The reaction phenol → OPh* + H* (by O-H scission, opening one of the surface's Si-N bonds) on a-Si3N4 surface bearing 4.3 NH2 groups and 4.3 NH groups per nm² (1.16 nm² cell, gas at 10 Pa) was studied in transition-state theory on optB88-vdW//r2SCAN+rVV10 (remark: r2SCAN+rVV10 missed its lab check on sticking probabilities; its edge-sharing tetrahedra may be unusually reactive; one patch of a glass that a learned potential made; the product can fall back, so it assumes a further step that takes 1 s; the slab has a lower form), where its log10(r_net / s⁻¹) per site at 150 °C, competing reactions neglected equals -2.1, its log10(r_net / s⁻¹) per site at 250 °C, competing reactions neglected equals -1.8, its log10(r_net / s⁻¹) per site at 350 °C, competing reactions neglected equals -2.1 and its log10(r_net / s⁻¹) per site at 450 °C, competing reactions neglected equals -3.5.
Within transition-state theory on rev-vdW-DF2//r2SCAN+rVV10, the reaction O-H* + Hf(NMe2)4 → O-Hf(NMe2)3* + HNMe2 (Hf(NMe2)4 = tetrakis(dimethylamido)hafnium) at a full inhibitor layer of methanesulfonic acid (bound by MeSO3H + OH* → CH3SO3* + H2O; 3.4 per nm²), less one molecule per cell, on non-crystalline SiO2 with 4.1 surface OH groups per square nanometer (1.45 nm² cell, gas at 10 Pa) (remark: not checked against measurements; an unconfirmed saddle; one patch of a glass that a learned potential made; the slab has a lower form; with estimated vibrations) is found to have a log10(r_net / s⁻¹) per site at 150 °C, competing reactions neglected of -0.5, a log10(r_net / s⁻¹) per site at 250 °C, competing reactions neglected of -1.5 and a log10(r_net / s⁻¹) per site at 350 °C, competing reactions neglected of -2.1.
Within transition-state theory on r2SCAN+rVV10, the reaction PhPO3H2 → C6H6O3P* + H* (by C-H scission; PhPO3H2 = phenylphosphonic acid) on clean tungsten (110) surface (1.13 nm² cell, gas at 10 Pa) (remark: this method missed its lab check on sticking probabilities; assumes that the H is carried off; with estimated vibrations) is found to have a log10(r_net / s⁻¹) per site at 150 °C, competing reactions neglected of 2.6, a log10(r_net / s⁻¹) per site at 250 °C, competing reactions neglected of 4.1, a log10(r_net / s⁻¹) per site at 350 °C, competing reactions neglected of 4.2 and a log10(r_net / s⁻¹) per site at 450 °C, competing reactions neglected of 4.2.
The reaction Hf(MeCp)2Me(OMe) → C14H19HfO* + H* (by C-H scission; Hf(MeCp)2Me(OMe) = methoxo(methyl)bis(methylcyclopentadienyl)hafnium) at a full inhibitor layer of butanal (bound by butanal → C4H7O* + ½ H2; 3.8 per nm²), less one molecule per cell, on clean ruthenium (0001) surface (1.57 nm² cell, gas at 10 Pa) was studied in transition-state theory on optB88-vdW//r2SCAN+rVV10 (remark: not checked against measurements; assumes that the H is carried off; with estimated vibrations), where its log10(r_net / s⁻¹) per site at 150 °C, competing reactions neglected equals -1.2, its log10(r_net / s⁻¹) per site at 250 °C, competing reactions neglected equals -1.8 and its log10(r_net / s⁻¹) per site at 350 °C, competing reactions neglected equals -2.2.